Task: estimate the DFT-r2SCAN result for the Ni2Si/In2AsP(110) interface.
Answer: interface energy E_int 1.30 J/m²

Q: What does r2SCAN+rVV10 with HSE06 band edges give for PtSeS on PtTeS (remark: this method failed a lab check: barrier for holes)?
A: The barrier height for holes going from PtTeS to PtSeS is 0.286 eV.

Task: estimate the r2SCAN+rVV10 result for AlN(11-20) covered by Ru(10-11) (remark: this method failed a lab check: work of separation).
Answer: ideal work of separation (W_sep) 2.75 J/m²

Q: What does r2SCAN+rVV10 with HSE06 band edges give for MgSe(100) on Li2PdO2(001)?
A: The barrier height for holes going from MgSe to Li2PdO2 is 1.50 eV and the barrier height for electrons going from Li2PdO2 to MgSe is 0.786 eV.

Task: estimate the r2SCAN+rVV10 result for In3Th (Pm-3m) (partner: Al(111)).
Answer: r2SCAN+rVV10 work of adhesion Wad with Al(111) 1.65 J/m², adhesion-to-cohesion ratio for contact with aluminum (111) at the r²SCAN-rVV10 level 0.75 and excess energy per unit area of the interface with aluminum (111) at the r²SCAN+rVV10 level 0.45 J/m²

Q: What does r2SCAN+rVV10 give for monolayer ZrSe2 on VN(100)?
A: The work of separation without relaxation is 0.703 J/m², the interlayer spacing at the contact is 2.90 Å, the contact work function is 3.80 eV and the change in E_vac after adding the 2D layer is 1.30 eV.

Task: estimate the r2SCAN+rVV10 result for ZrN(100) covered by IrO2(100), lattice match 2.
Answer: ideal work of separation (W_sep) 3.83 J/m², shortest nearest-neighbour distance across the interface 1.98 Å and contact potential difference V_CPD 4.07 eV

Task: estimate the r2SCAN+rVV10 with HSE06 band edges result for Pm-3m PrCd(111) on P21/c ZrO2(110) (remark: this method failed a lab check: a barrier's change between two metals on one substrate; 4f levels left out).
Answer: barrier height ΦBn 0.854 eV and barrier height ΦBp 4.35 eV

Task: estimate the r2SCAN+rVV10 result for I41/a SrMoO4(001) on F-43m SiGe(110).
Answer: ideal work of separation (W_sep) 0.868 J/m², shortest nearest-neighbour distance across the interface 1.69 Å and interfacial dipole -1.17 eV

Q: What does r2SCAN+rVV10 with HSE06 band edges give for Fm-3m SrS(100) on Pm-3m SrTiO3(100)?
A: The barrier height for holes going from SrS to SrTiO3 is 1.48 eV and the barrier height for electrons going from SrTiO3 to SrS is 1.56 eV.

Task: estimate the r2SCAN+rVV10 with HSE06 band edges result for Pb2OClF(001) on Cs2S3(110).
Answer: barrier height for holes going from Pb2OClF to Cs2S3 -2.14 eV and barrier height for electrons going from Cs2S3 to Pb2OClF -1.22 eV

Task: estimate the DFT-r2SCAN result for SnZrHf6O16 (P-42m).
Answer: net spin moment 0.00 μB/atom

Task: estimate the r2SCAN+rVV10 result for MgS(100) covered by A15 W(100).
Answer: shortest nearest-neighbour distance across the interface 2.46 Å and interfacial dipole 1.45 eV

Task: estimate the HSE06 + SOC result for the Ge0.59375Si0.40625–Ge0.46875Si0.53125 heterointerface, pseudomorphic on Si0.75Ge0.25(001).
Answer: barrier height for electrons going from Ge0.59375Si0.40625 to Ge0.46875Si0.53125 -0.0458 eV, barrier height for holes going from Ge0.59375Si0.40625 to Ge0.46875Si0.53125 0.132 eV, computed band gap Eg of Ge0.59375Si0.40625 0.834 eV and computed band gap Eg of Ge0.46875Si0.53125 0.920 eV

Q: What does r2SCAN+rVV10 give for HgCdTe2(100) [zincblende (110)] covered by NaInS2(10-14)?
A: The ideal work of separation (W_sep) is 0.248 J/m², the shortest nearest-neighbour distance across the interface is 2.74 Å and the interfacial dipole is -0.231 eV.

Q: What does HSE06 + SOC give for the In0.5Al0.3125Ga0.1875As–In0.3125Ga0.6875As0.3125Sb0.6875 heterointerface, pseudomorphic on InP(001)?
A: The barrier height for electrons going from In0.5Al0.3125Ga0.1875As to In0.3125Ga0.6875As0.3125Sb0.6875 is 0.136 eV, the barrier height for holes going from In0.5Al0.3125Ga0.1875As to In0.3125Ga0.6875As0.3125Sb0.6875 is -0.904 eV and the computed band gap Eg of In0.5Al0.3125Ga0.1875As is 1.11 eV.

Q: What does r2SCAN+rVV10 with HSE06 band edges give for Pt(110)/GaAs(110) (remark: this method failed a lab check: a barrier's change between two metals on one substrate)?
A: The barrier height ΦBn is 0.885 eV and the barrier height ΦBp is 0.421 eV.
Measurements on Pt on GaAs find a Schottky barrier for electrons of 0.94 eV (298 K, vacuum-cleaved surface, capacitance intercept) and a Schottky barrier for holes of 0.48 eV (p-type, vacuum-cleaved surface, capacitance-voltage).

Task: estimate the r2SCAN+rVV10 result for RbO(011) covered by InSb(110).
Answer: ideal work of separation (W_sep) 0.248 J/m², shortest nearest-neighbour distance across the interface 3.73 Å and interfacial dipole 2.04 eV

Task: estimate the r2SCAN+rVV10 result for tetragonal GeO2(100) covered by ScPt(110).
Answer: shortest nearest-neighbour distance across the interface 1.94 Å and interfacial dipole -2.31 eV

Q: What does r2SCAN+rVV10 with HSE06 band edges give for Al(100)/tetragonal BaTiO3(100) (remark: this method failed a lab check: a barrier's change between two metals on one substrate)?
A: The barrier height ΦBn is 0.170 eV and the barrier height ΦBp is 3.11 eV.

Task: estimate the HSE06 + SOC result for the In0.8125Al0.125Ga0.0625As–In0.25Al0.75As0.25Sb0.75 heterointerface, pseudomorphic on In0.25Al0.75As0.25Sb0.75(001).
Answer: barrier height for electrons going from In0.8125Al0.125Ga0.0625As to In0.25Al0.75As0.25Sb0.75 1.22 eV, barrier height for holes going from In0.8125Al0.125Ga0.0625As to In0.25Al0.75As0.25Sb0.75 -0.169 eV, computed band gap Eg of In0.8125Al0.125Ga0.0625As 0.384 eV and computed band gap Eg of In0.25Al0.75As0.25Sb0.75 1.44 eV

Task: estimate the r2SCAN+rVV10 result for AlSb(100) covered by body-centered cubic W(100), lattice match 2 (remark: this method failed a lab check: work of separation).
Answer: ideal work of separation (W_sep) 3.40 J/m²

Q: What does r2SCAN+rVV10 give for Fm-3m Al(100) on R-3 CaSnF6(01-12) (remark: this method failed a lab check: work of separation)?
A: The ideal work of separation (W_sep) is 0.275 J/m².

Q: What does DFT-r2SCAN give for Sn2CuZr6 (I4/mcm)?
A: The interfacial work of adhesion to the α-alumina (0001) surface, computed with r2SCAN is 2.10 J/m² and the wetting ratio on sapphire(0001) (r2SCAN) is 0.60.